First-principles data

According to vdW-DF-cx, a neutral vacant palladium site (next to 4 Cu, 4 Pd and 4 Sn) in Pd-Cu-Sn compound Pd2CuSn in P4/mmm, no. 123 (32-atom host supercell) has an electronic density of states near the Fermi level (within about 0.4 eV) of 0.474 states/eV per atom.
At the HSE06+D3 level, GaGeSbSe in P3m1, no. 156 shows a volume per atom of 28.7 Å^3/atom.
At the SevenNet-0 (machine-learned potential) level, the Ir-Rh-Co-Al compound IrRh2CoAl4 in R-3m, no. 166 shows an elastic stiffness c44 of 28.28 GPa, a ν (Hill average) of 0.414, a longitudinal wave speed c_L in a polycrystal of 5.218 km s⁻¹, a transverse wave speed c_T in a polycrystalline solid of 1.995 km s⁻¹ and a Debye temperature from elastic constants of 285.1 K.
According to DFT (PBEsol), a neutral niobium-on-rhodium antisite defect in Nb-Rh-Co compound Nb2RhCo2 in P4/mbm, no. 127 (vs. pure elements, 30 atoms/cell) has an E_f of 0.77 eV.
According to r2SCAN meta-GGA, a neutral silver-on-calcium antisite defect in Ca-Ag-Ga-Al compound Ca2AgGa3Al4 in P-4m2, no. 115 (30-atom host supercell) has an average outward relaxation of the first-neighbor shell around the defect of 0.006 Å and a maximum atomic displacement in the host lattice of 0.139 Å.
According to HSE06 hybrid DFT, rubidium tungsten bromide (RbWBr6) in R-3m, no. 166 (remark: doubtful: a missing or small moment may come from starting with too little spin, or none) has a calculated energy gap of 0.00 eV.
According to LDA (VWN), the (101) face of Ti-Zn compound TiZn in P4/mmm, no. 123 (4.5 Å slab) (remark: doubtful: it includes the strain energy of another functional's geometry) has a surface energy γ of 2.01 J/m2.
At the HSE06 hybrid DFT level, a hafnium-on-scandium substitution (site 1 of 3) in S5Sc5Si in C2/m, no. 12 (1/20 substitution) shows a ΔE_sub of 0.86 eV.
According to DFT (PBEsol), Cu2Na2PRb2Sb in Pm, no. 6 has a volume per atom of 26.0 Å^3/atom.
According to DFT (PBEsol), the V-Co-Pt compound VCo2Pt in R-3m, no. 166 (remark: doubtful) has an electronic density of states near the Fermi level (within about 0.4 eV) of 0.767 states/eV per atom, a degree of spin polarisation around E_F of -25.92 % and a maximum site-projected spin moment of 0.753 μB.
At the r2SCAN meta-GGA level, the (110) surface of VNi in P4/mmm (7.0 Å film) shows a work function of 4.44 eV.
According to DFT (PBEsol), a neutral vanadium-on-manganese antisite defect in V-Mn-Ru compound V6MnRu in Amm2, no. 38 (vs. pure elements, 32 atoms/cell) has an E_f of 0.51 eV.